Computed values

Task: estimate the HSE06+D3 result for C10H6O6 in C2/c (at 1.5 GPa).
Answer: theoretical bandgap 3.31 eV

Q: What does PET-MAD-S 1.6 (machine-learned potential) give for BaSeI in No. 71?
A: The G_VRH is 8.46 GPa, the E_Hill is 21.92 GPa, the isotropic Poisson ratio (VRH) is 0.296, the v_L (polycrystal) is 2.527 km/s, the speed of sound (shear waves, polycrystal) is 1.360 km/s and the Debye temperature derived from elastic moduli is 130.5 K.

Task: estimate the DFT-r2SCAN result for Ni6CuGe in No. 187 (under uniaxial strain of +3% in the [1-100] direction).
Answer: theoretical bandgap 0.00 eV

Task: estimate the SCAN result for Ti3Fe4Ga in No. 123.
Answer: volume per atom 12.4 Å³ per atom

Task: estimate the SevenNet-0 (machine-learned potential) result for Hf4Cr3C2N5 in No. 160.
Answer: lowest optical phonon frequency at Γ (imaginary shown as negative) -50.71 cm-1

Q: What does SevenNet-0 (machine-learned potential) give for Hf4CP in I41md?
A: The lowest optical phonon frequency at Γ (imaginary shown as negative) is -42.75 cm-1.

As measured, unstrained GaN (zincblende, F-43m) has an electron mass of 0.15 m_e.
Q: What does mTASK give for zinc-blende GaN in F-43m (-0.8% uniaxial strain along [110])?
A: The m_e* is 0.17 mₑ.

Task: estimate the DFT-r2SCAN result for Sc2AuGa3 in No. 156 (+5.4% [0001]/[11-20] shear strain).
Answer: nearest-neighbor distance averaged over all atoms 2.625 Å, minimum distance from Ga to its nearest neighbors 2.544 Å and largest Ga–ligand distance in the first coordination shell 3.327 Å